At the DFT-PBEsol level, SnTiBa₂O₆ (Amm2, no. 38) (+1.6% [001] uniaxial strain) shows an E_strain of 1.867 meV per atom and a stress along the uniaxial loading direction (positive for tension) of 2.957 GPa.
At the DFT-PBE level, Ti2SiGe (C2/m) (+2% biaxial strain in the (001) plane, other dimensions held) shows a frequency of the lowest Γ-point optical mode (negative values denote imaginary frequencies) of 23.99 1/cm.